{"formula": "In-substituted Pbca HfO2 (antipolar orthorhombic), In/(all cations) = 6.25%, compensating O vacancy site fraction = 1.56%", "case": "film constrained in plane to the (111) net of the polar phase, biaxially strained by 0%, own lowest-energy orientation, alloy modeled by one Hf30In2O63 SQS", "xc": "GGA-PBEsol", "remark": "not checked against measurements", "calculated band gap (counting any defect levels) [eV]": 3.71}
{"formula": "otherwise clean AlN(11-20) surface", "case": "reaction H2O(g) + Cl* → OH* + HCl(g) (exchange with a surface group; the molecule's H atom bonds to the surface group's Cl atom, and the rest of the molecule stays on the surface) at a surface Al atom, with H bonded to a neighboring N, cell area 1.07 nm²", "xc": "HSE06-D3(BJ)//r2SCAN+rVV10", "remark": "not checked against measurements", "adsorption energy before reaction (negative if bound) [eV]": -2.04, "reaction energy (from the separated reactants to the separated products) [eV]": 0.52}
{"formula": "amorphous indium-gallium oxide (2:1 In:Ga)", "case": "O atom (bonded to 3 In and 1 Ga; 2.78 Å from the defect) at interstitial H (charge -1; as a hydroxyl; nearest metals In at 2.6 Å, In at 2.6 Å, In at 2.6 Å, Ga at 2.8 Å and In at 2.9 Å)", "xc": "r²SCAN", "remark": "such values missed their lab check; a learned potential made the glass; it may ionize in a larger cell; metals trap two of the electrons, and in HSE06 such forms are almost never as stable as charge +1", "quadrupole coupling C_Q of ¹⁷O [MHz]": 1.62, "field-gradient asymmetry η": 0.25}
{"formula": "activated complex in the gas-phase protolytic reaction between SiF3I and HI that yields SiF2I2 and HF", "case": "on the singlet potential energy surface", "xc": "ωB97X-D3(BJ)", "magnitude of the imaginary frequency [cm-1]": 248, "total Hirshfeld charge on the first reactant's atoms [e]": -0.04}
{"formula": "CHCN adsorbed on Al/Cu-terminated η2-CuAl(001) (axes b < c < a)", "xc": "rev-vdW-DF2", "net Bader charge on the adsorbate [e]": -1.60, "work function change on adsorption (one adsorbate per 1.23 nm²) [eV]": 0.12, "highest harmonic wavenumber of the adsorbate [cm-1]": 3049}
{"formula": "chd* → cyclo[CH2CHCHCHCHCH]* + H* on Mo(110) with 1.7 C6H6 nm⁻² preadsorbed", "case": "1.75 nm² cell, chd: 1,3-cyclohexadiene", "xc": "r2SCAN+rVV10//rev-vdW-DF2", "remark": "the same calculation in rev-vdW-DF2 missed its lab check on clean surfaces' barriers; any barrier to entering the layer is left out", "energy of the transition state relative to the gas-phase reactant [eV]": -2.53}
{"formula": "chlorinated alpha-Al2O3 (0001) with 5.1 terminal Cl per nm² plus 5.1 bridging OH per nm²", "case": "C atom (in C4H10AlO; bonded to 3 H and C; 1.4 Å above the adsorbate-free surface's top heavy atom) of the adsorbed product of the step O-H* + AlMe2(OiPr) → O-AlMe(OiPr)* + CH4, surface coverage 0.73 nm⁻²", "xc": "r2SCAN on r2SCAN+rVV10 geometries", "remark": "the product may have lower forms", "Bader charge of C (ground state) [e]": 0.08, "Bader charge of C (with the core hole, counting its charge) [e]": -1.10, "adsorbate's gain of Bader electrons with the core hole (which overstates the charge transfer)": 0.12}
{"formula": "bixbyite In2O3", "sg": "Ia-3", "case": "Al on In's site next to W on In's site, charge +3, on the In site with 6 O at 2.13 to 2.23 Å", "xc": "r²SCAN", "remark": "such values missed their lab check", "initial-state O 1s binding-energy shift from the perfect crystal (one atom 1.1 Å from the defect's centre) [eV]": 1.33, "initial-state O 1s binding-energy shift from the perfect crystal (one atom 1.5 Å from the defect's centre) [eV]": 1.91, "initial-state O 1s binding-energy shift from the perfect crystal (one atom 2.3 Å from the defect's centre) [eV]": 0.92, "initial-state O 1s binding-energy shift from the perfect crystal (one atom 2.6 Å from the defect's centre) [eV]": 0.90, "initial-state O 1s binding-energy shift from the perfect crystal (one atom 2.8 Å from the defect's centre) [eV]": 2.02, "initial-state O 1s binding-energy shift from the perfect crystal (one atom 2.9 Å from the defect's centre, the lower in value of 2 sorts there) [eV]": 1.47}
{"formula": "initially bare Si(111), with adatoms and rest atoms (2×2), after adsorbing 3.9 HBr per nm²", "case": "1.53 nm² cell", "xc": "r2SCAN+rVV10", "remark": "a rebuilt layer, which a real surface needn't reach; from a provisional projection", "mean H-Si ICOHP (added H bonded to 1 Si) [eV]": -6.07, "mean H-Si bond order ICOBI (added H bonded to 1 Si)": 0.94}
{"formula": "polar o-ZrO2 with 6.25% of the cations replaced by Ba and 3.12% of the O sites left vacant as compensation", "case": "(111) film, +2% biaxial strain, Zr30Ba2O62 SQS cell, homogeneous polarization switching via Pbcm with O crossing the cation planes", "xc": "r²SCAN", "remark": "the same calculation in r2SCAN+rVV10 missed its lab check; the polar phase is strongly distorted; real films switch at far lower fields", "intrinsic coercive field from the path's steepest slope (forward) [MV/cm]": 14.5, "intrinsic coercive field from the path's steepest slope (backward) [MV/cm]": 13.9}
{"formula": "a-In–Ga–Zn–O with cation ratio In:Ga:Zn = 5:1:3", "case": "O atom (bonded to 2 In and 1 Zn; to 3 In and 1 Zn without the defect; 3.88 Å from the defect) at interstitial H (charge +1; as a hydroxyl; nearest metals Zn at 2.4 Å, Ga at 2.4 Å, In at 2.4 Å, In at 2.5 Å and Zn at 2.6 Å)", "xc": "r²SCAN", "remark": "such values missed their lab check; a learned potential made the glass", "quadrupole coupling C_Q of ¹⁷O [MHz]": 3.91, "field-gradient asymmetry η": 0.59}
{"formula": "interstitial H near the interface of Si2N2O on Si(001)", "case": "8.4 Å into the Si from interface 1, bonded to 2 Si at charge +1, bonded to 1 Si at charge -1", "xc": "r²SCAN", "remark": "one site in one model; the same calculation in HSE06 missed its lab check", "effective correlation energy U (charge 0) [eV]": -0.12}
{"formula": "Ta diffusion along the Σ13 (31-40)[0001] symmetric tilt grain boundary in hcp Ru", "xc": "r²SCAN", "remark": "this method missed its lab check", "migration barrier of the pair of substitutional Ta and a vacancy on Ru sites (along [0001]) [eV]": 1.73, "migration barrier of the pair of substitutional Ta and a vacancy on Ru sites (along [5-720]) [eV]": 2.07}
{"formula": "an extra Co atom in amorphous Hf2Si2O5N2", "case": "charge 0, mean over cells", "xc": "HSE06 on r2SCAN geometries", "remark": "not checked against measurements; a learned potential made the glass", "barrier to migrate 10 Å from its lowest site [eV]": 1.88}
{"formula": "amorphous gallium-zinc oxide (1:1 Ga:Zn)", "case": "O atom (neighbours Zn at 1.89 Å (which has 3 O), Zn at 1.91 Å (3 O), Zn at 1.95 Å (4 O), Zn at 2.13 Å (4 O); 2.73 Å from the defect) at an O vacancy (charge +2; the missing O was bonded to 1 Ga and 2 Zn; nearest metals Ga at 2.3 Å, Zn at 2.4 Å, Zn at 2.9 Å, Ga at 2.9 Å and Ga at 3.1 Å), 1 eV smearing, energy calibration from the experimental ZnO peak position", "xc": "r2SCAN with a full core hole", "remark": "such values missed their lab check; a learned potential made the glass", "onset of the O K-edge absorption (where the cross-section reaches 0.25 Mb) [eV]": 531.99, "centroid of the O K-edge absorption (over 528 to 548 eV) [eV]": 538.64, "peak energy of the O K-edge absorption (1st of 2 peaks) [eV]": 533.3, "peak energy of the O K-edge absorption (2nd of 2 peaks) [eV]": 536.7}
{"formula": "interstitial boron in the subsurface region of stepped Ir(211)", "case": "B areal density 1.4 nm⁻², energetically preferred site between 2.15 and 4.3 Å deep", "xc": "rev-vdW-DF2", "height of B above the clean surface's top atoms [Å]": -3.73, "distance from B to the nearest Ir [Å]": 2.06, "Bader charge of B [e]": 0.38}
{"formula": "Si3H8* → SiH3SiH2SiH2* + H* on the Si-terminated tetragonal MoSi2(112) surface with 9.7 CO/nm² preadsorbed", "case": "simulation cell of 1.24 nm² in the surface plane", "xc": "rev-vdW-DF2", "remark": "this method missed its lab check on clean surfaces' barriers; the surface itself rearranges; the layer rearranges into a lower form than its reference; the layer has a lower arrangement that the search missed; counts from the reactant's rearranged layer; the top may be too high, as its layer is in a higher form than the reactant's; may include a further rebuilding of the surface; the top lies below the separated reactants or products", "activation barrier from the adsorbed reactant [eV]": 0.78}
{"formula": "a regular O atom near the interface of amorphous SiO2 on β-Ga2O3(-201)", "case": "0.4 Å into the amorphous SiO2 from interface 1, total charge +1, reaction: O-H → H on another O, sought towards the channel's middle", "xc": "HSE", "remark": "one path at one site in one model; the reactants have a lower arrangement; not checked against measurements", "forward barrier [eV]": 1.14, "reaction energy (final less initial state) [eV]": 0.70}
{"formula": "O vacancy close to the interface of a HfO2/SiO2 gate stack on Si0.75Ge0.25(001) biaxially strained to match Si", "case": "2.6 Å into the amorphous SiO2 from interface 1, the upper (001) face of Si0.75Ge0.25 against SiO2, total charge 0, reaction: among the atoms of Si-Si + HF, a step that breaks F-H and forms Hf-O, O-Hf, Si-H and Si-F", "xc": "RPBE", "remark": "one path at one site in one model; a more direct path may be much lower; not checked against measurements", "reverse barrier [eV]": 4.19}
{"formula": "β-Ga2O3", "case": "substitutional C impurity at the O site, charge -1, spin 1/2, on the O site with 3 Ga at a mean 1.87 Å, about Cs symmetry, nucleus: Ga with 4 O at 1.84 to 1.85 Å, 3.36 Å from the atom with the most spin, mean of 2 alike", "xc": "HSE", "remark": "the isotropic part lacks core polarization", "isotropic ⁶⁹Ga hyperfine coupling a [MHz]": -6.59, "axial ⁶⁹Ga hyperfine coupling b (A∥ = a + 2b) [MHz]": 0.24}
{"formula": "amorphous indium-zinc oxide (2:1 In:Zn)", "case": "O atom (bonded to 3 In and 1 Zn at 2.02 to 2.34 Å), quenched, defect-free, sample ID 6", "xc": "HSE06 on r2SCAN geometries", "remark": "such values missed their lab check; a learned potential made the glass", "quadrupole coupling C_Q of ¹⁷O [MHz]": 5.34}
{"formula": "bare Pt(111)", "case": "ordered monolayer of the carboxylic acid C12H25NO2 (R-COOH → RCOO* + ½ H2, R = 11-aminoundecyl), 3.75 molecules per nm², 1 per cell", "xc": "rev-vdW-DF2", "remark": "this kind of calculation missed its lab check", "monolayer thickness (from the uncoated surface's top atom to the molecules', not counting H) [Å]": 12.8}
{"formula": "Cr3Si", "sg": "Pm-3n", "case": "randomly distributed Cr vacancies, defect concentration 8% on the Cr sublattice, 6.2 per 100 sites overall, FM starting configuration", "xc": "LDA on PBEsol geometries", "remark": "from only one cell", "mean size of an atom's magnetic moment [μB]": 0.00, "largest size of an atom's magnetic moment [μB]": 0.03}
{"formula": "sixfold-coordinated site on the α-AlF3 (01-12) surface", "case": "top Al atom (originally bonded to 6 F) carrying 2 tfac (the surface has 2 F fewer; tfac = trifluoroacetylacetonate), lateral cell area of 1.92 nm²", "xc": "r2SCAN+rVV10", "remark": "a state may be metastable", "Bader charge of the Al atom [e]": 2.65, "total Bader charge of the ligands [e]": -1.68, "outward displacement of the Al atom [Å]": -0.16, "length of the Al atom's shortest bond to the surface [Å]": 1.77, "number of the Al atom's remaining bonds to the surface": 4}
{"formula": "Hf0.5Zr0.5O2/SiO2/(001) Si heterostructure", "case": "O atom (bonded to 2 Hf at 1.97 to 2.31 Å and 1 Zr at 2.16 Å; 3.5 Å from the defect's centre; 2.3 Å into the amorphous Hf0.5Zr0.5O2 from the SiO2/Hf0.5Zr0.5O2 interface nearest the channel's lower face) at interstitial H (charge -1; 4.4 Å into the amorphous Hf0.5Zr0.5O2 from the SiO2/Hf0.5Zr0.5O2 interface nearest the channel's lower face) in a stack", "xc": "PBEsol ΔSCF on HSE06 geometries", "remark": "atoms' shifts narrowly missed their lab check; one small model of the interface; includes a wider rearrangement of the stack; includes this model's interface dipole; not converged with the cell's size", "core-level O 1s binding-energy shift (relative to the mean line inside the amorphous SiO2 on the channel's upper face without the defect) [eV]": -1.91, "initial-state part of the O 1s shift (relative to the mean line inside the amorphous SiO2 on the channel's upper face without the defect) [eV]": -0.48}
{"formula": "cyclo[CCHCHCHCH]_ad + O_ad → cyclo[CCCHCHCH]_ad + OH_ad on the (100) surface of Rh", "xc": "RPBE//rev-vdW-DF2", "remark": "not checked against measurements", "reaction energy (each species adsorbed separately) [eV]": -0.07}
{"formula": "rock salt MgO", "case": "substitutional Na impurity at the Mg site complexed with a substitutional B impurity at the Mg site, global-minimum configuration found for each charge state", "xc": "r²SCAN", "remark": "the supercell may bias an open shell's anisotropy; not checked against measurements", "lowest principal value of the elastic dipole (positive if it expands the crystal) (charge -1, Fermi level at the valence band top) [eV]": 2.7, "middle principal value of the elastic dipole (positive if it expands the crystal) (charge -1, Fermi level at the valence band top) [eV]": 4.8, "highest principal value of the elastic dipole (positive if it expands the crystal) (charge -1, Fermi level at the valence band top) [eV]": 13.4}
{"formula": "bare ZnO(10-10) in the wurtzite structure", "case": "ordered monolayer of the amine C8H19N (R-NH2 → RNH2*, R = octyl), grafting density 3.98 molecules/nm², 2 per simulation cell", "xc": "rev-vdW-DF2", "number of gauche bonds in the tails [per cell]": 0, "mean number of bonds to the surface [per molecule]": 1, "mean bond length from the molecule's N to the surface's Zn [Å]": 2.08}
{"formula": "Cu replacing Si at the (211) twin in C11b-structured WSi2", "case": "solute swapped for a Si atom 2.5 Å from the plane of the boundary, one per 0.85 nm² of boundary area", "xc": "r²SCAN", "remark": "not checked against measurements", "segregation energy from a substitutional site in bulk WSi2 (negative if bound) [eV]": 0.19}
{"formula": "bulk solid FeF3", "sg": "R-3c", "case": "etch reaction FeF3(s) + 3 Hhfac(g) → Fe(hfac)3(g) + 3 HF(g)", "xc": "HSE06-D3(BJ)//r2SCAN+rVV10", "remark": "only r2SCAN+rVV10 has a lab check's verdict; another spin state is close in energy", "overall reaction energy per atom removed [eV]": 1.14}
{"formula": "Ti3Al", "sg": "P63/mmc", "case": "randomly distributed Al vacancies, defect-to-lattice-site ratio 6.2:100, corresponding to 25% of the aluminum positions", "xc": "r2SCAN on PBEsol geometries", "remark": "the lattice partly rebuilt itself on relaxing; a cell changed shape, which a film might not allow; not fully relaxed", "density of states at the Fermi level [states/(eV atom)]": 1.0}
{"formula": "a-InGaZnO4 (6.9 OH/nm²)", "case": "band of the bend of OH bonded to Al and In (mixed with the bend of OH bonded to Ga and In; the higher in wavenumber of 2 such; one mode per cell) at the reacting site after the step O-H* + O-AlCl2* → (O)2AlCl* + HCl (earlier: AlCl3 monomer binds at O-H and loses Cl as HCl), lateral cell size 1.2 nm²", "xc": "GGA-PBEsol", "remark": "not checked against measurements; one small patch, and a learned potential made the glass; other bonds also changed, which the equation doesn't show; the product may have lower forms", "infrared intensity (per cell, field normal to the surface) [km/mol]": 17}